otherwise Cl-terminated Si(001)-(2×1), reaction GeH3SiH3(g) → GeH2SiH3* + H* (dissociative adsorption) at the two atoms of one dimer (bare Si and bare Si), 2.36 nm² supercell; rev-vdW-DF2//r2SCAN+rVV10 (remark: r2SCAN+rVV10 missed its lab check on barriers); activation energy E$_a$ measured from the adsorbed state 0.33 eV; transition-state energy relative to the separated reactants -0.48 eV; reverse activation barrier E$_a$,r 1.93 eV
second saddle point on the path by which F⁻ cleaves the Si–Ge bond of the SiGe model compound SiH$_2$F-GeH$_3$ in water, 3 further explicit waters, etchant at 1 mol/L, associative path; at this point: Si-Ge breaks; B3LYP-D4/C-PCM; Si–Ge_LG distance (LG: leaving group) 3.090 angstrom; magnitude of the imaginary wavenumber 69 cm-1
amorphous 2:3:1 indium-gallium-zinc oxide, In atom (bonded to 5 O; 3.05 Å from the defect) at an O vacancy with one H 2.9 Å away (charge -1; as H on metal; the missing O was bonded to 1 In and 2 Ga; the metals nearest to the vacant site are Ga at 1.4 Å, Ga at 1.6 Å, In at 2.2 Å, Ga at 2.8 Å and Ga at 3.5 Å); LAK on r2SCAN geometries (remark: such values missed their lab check, which had only other elements; a learned potential made the glass; metals trap two of the electrons, and in HSE06 such forms are almost never as stable as charge +1; the sign means little, as η is near 1); C_Q (e²qQ/h) of ¹¹⁵In -151 MHz
amorphous 3:2:1 indium-gallium-zinc oxide, O atom (bonded to 1 In, 1 Ga and 1 Zn; 3.71 Å from the defect) at interstitial H (charge -1; as H on metal; nearest metals In at 1.8 Å, Ga at 1.9 Å, Ga at 2.3 Å, In at 2.6 Å and Ga at 3.7 Å); LAK on r2SCAN geometries (remark: such values missed their lab check; a learned potential made the glass; usually not the lowest form at this charge; includes a lasting rearrangement of the glass); ¹⁷O NMR quadrupolar coupling parameter C_Q 2.09 MHz
fluorinated m-HfO$_2$(-111) (18.3 F/nm²), one impact of a neutral 75 eV Ar atom, normally incident, aimed 1.14 Å from F at height 1.0 Å and 1.30 Å from Hf at depth 0.5 Å, substrate temperature 0 K, depths relative to the highest substrate atom, negative above it; r2SCAN molecular dynamics (remark: one trajectory, not a mean); E$_{kin}$ of the slab at 22.3 fs 11.55 eV; E$_{kin}$ of the slab at 23.3 fs 11.65 eV; E$_{kin}$ of the slab at 102.3 fs 22.33 eV; E$_{kin}$ of the slab at 356.9 fs 18.50 eV; E$_{kin}$ of the slab at 578.7 fs 14.77 eV; E$_{kin}$ of the slab at 806.3 fs 13.87 eV
amorphous SiO$_2$ with a surface OH density of 4.1 nm⁻², etch step (*O)SiF3 + HCl(g) + NH3(g) → *OH + NH3(g) + SiClF3(g) (HCl breaking the last Si-O back bond, with NH3 as the proton's relay; once the site has reacted with 2 HF), scission of the 1.60 Å bond at the Si with starting bonds Si-F 1.56, 1.57, 1.57 Å and Si-O 1.60 Å, in-plane cell area 1.45 nm²; r2SCAN+rVV10 (remark: this method missed its lab check on barriers; a barrierless path may exist; a higher saddle may lie on the way; one patch of a glass that a learned potential made; one site of one small amorphous model; the saddle covers only a later part of the step; the surface is metastable, as it has a lower form); transition-state energy relative to the separated reactants -0.51 eV
aqueous [Bi(C5H7O2)(OH)(H2O)2]⁺, roughly square pyramidal, singlet, ligand bound by 2 carbonyl O; ligand, in any protonation state: acetylacetonate; ωB97M-V/SMD//B3LYP-D4 with 12 explicit outer waters; total outer-water charge (IAO) 0.09 e
diamond-cubic Ge (Fd-3m, No. 227), S$_{\mathrm{Ge}}$–V$_{\mathrm{Ge}}$, at the measured lattice, charge +1, spin 1/2, about Cs symmetry, nucleus: Ge with 4 Ge at 2.45 to 2.46 Å, 4.16 Å from the atom with the most spin; r2SCAN on HSE06 geometries (remark: probably depends on the cell's size; sensitive to the k-mesh; rough, as it's sensitive to the k-mesh; the isotropic part lacks core polarization); isotropic ⁷³Ge hyperfine constant -6.64 MHz; anisotropic ⁷³Ge hyperfine coupling constant b (A∥ = a + 2b) -2.17 MHz